crystal & space group & method & result \\
\hline
K2CoBr4 & P21/m & r²SCAN+U+rVV10 & mean Co spin magnetic moment including the spin polarization it induces 3 Bohr magnetons \\
pyrochlore Dy$_2$Tc$_2$O$_7$ & - & r²SCAN & mean Tc spin magnetic moment including the spin polarization it induces 2.83 Bohr magnetons \\
orthorhombic LuCrO$_3$ & - & r²SCAN+U & mean Cr spin magnetic moment including the spin polarization it induces 3 Bohr magnetons \\
tetragonal ZnIrSbO$_6$ & P4$_2$nm, tetragonal & r²SCAN & mean Ir spin magnetic moment including the spin polarization it induces 1.88 Bohr magnetons \\
LaCrSnO6 & P-31c & r²SCAN+U & mean Cr spin magnetic moment including the spin polarization it induces 1 Bohr magnetons \\
orthorhombic RbGdHgSe$_3$ & Cmcm, orthorhombic & r²SCAN+rVV10 & mean Gd spin magnetic moment including the spin polarization it induces 7 Bohr magnetons \\
monoclinic AgPdCl$_6$ & C2/c, monoclinic & r²SCAN+rVV10 & mean Ag spin magnetic moment including the spin polarization it induces 1 Bohr magnetons \\
Ba3AgPdO6 & R-3c & r²SCAN & mean Ag spin magnetic moment including the spin polarization it induces 0.99 Bohr magnetons \\
LaFeGaAl2 & P4/mmm & r²SCAN & mean Fe spin magnetic moment including the spin polarization it induces 0.98 Bohr magnetons \\
Eu2Pd2In & C2/c & r²SCAN+U & mean Eu spin magnetic moment including the spin polarization it induces 7.14 Bohr magnetons \\
tetragonal SrZn$_2$MnF$_8$ & I-4, tetragonal & r²SCAN+U & mean Mn spin magnetic moment including the spin polarization it induces 5 Bohr magnetons \\
trigonal CsCr(SO$_4$)$_2$ & P-3, trigonal & r²SCAN+U & mean Cr spin magnetic moment including the spin polarization it induces 3 Bohr magnetons \\
K3Mg2NiF9 & P-3m1 & r²SCAN+U & mean Ni spin magnetic moment including the spin polarization it induces 2 Bohr magnetons \\
BaAg2RuF8 & P2/m & r²SCAN & mean Ru spin magnetic moment including the spin polarization it induces 2 Bohr magnetons \\
tetragonal Cs$_3$Cr$_2$Br$_7$ & I4/mmm, tetragonal & r²SCAN & mean Cr spin magnetic moment including the spin polarization it induces 3.99 Bohr magnetons \\
orthorhombic Fr$_2$MnV$_2$O$_6$Br$_2$ & Cmm2, orthorhombic & r²SCAN+U & mean Mn spin magnetic moment including the spin polarization it induces 5 Bohr magnetons \\
rhombohedral BiNi$_2$FeO$_6$ & R3, rhombohedral & r²SCAN & mean Fe spin magnetic moment including the spin polarization it induces 4.86 Bohr magnetons \\
orthorhombic OsBr$_2$F$_2$ & Cmmm, orthorhombic & r²SCAN+rVV10 & mean Os spin magnetic moment including the spin polarization it induces 2 Bohr magnetons \\
tetragonal Ba$_3$EuBr$_4$F$_4$ & P4mm, tetragonal & r²SCAN+U & mean Eu spin magnetic moment including the spin polarization it induces 6.98 Bohr magnetons \\
rhombohedral PbMn$_3$(CO$_3$)$_4$ & R32, rhombohedral & r²SCAN+U & mean Mn spin magnetic moment including the spin polarization it induces 5 Bohr magnetons \\
hexagonal K$_3$YIr$_2$O$_9$ & P6$_3$/mmc, hexagonal & r²SCAN & mean Ir spin magnetic moment including the spin polarization it induces 2.38 Bohr magnetons \\
h-YMnO$_3$ & P6$_3$cm, hexagonal & r²SCAN+U & mean Mn spin magnetic moment including the spin polarization it induces 4 Bohr magnetons \\
monoclinic C$_6$H$_{12}$CaMnO$_{12}$ & C2/c, monoclinic & r²SCAN+U+rVV10 & mean Mn spin magnetic moment including the spin polarization it induces 5 Bohr magnetons \\
trirutile CoTa$_2$O$_6$ & - & r²SCAN+U & mean Co spin magnetic moment including the spin polarization it induces 3 Bohr magnetons \\